Simulation summary

| Crystal | Space group | Theory | Theoretical lowest direct bandgap [eV] |
|---|---|---|---|
| C2H14F4O5SeZr | P-1 | DD-RSH-CAM | 8.858 |
| monoclinic Te4As3PO2 | Cm | r²SCAN+D3(BJ) | 0.457 |
| triclinic C5H4N2O3Se2 | P-1 | PBEsol+D3 | 2.446 |
| rhombohedral TlLi2BiCl6 | R-3 | DD-r²SCANH | 5.367 |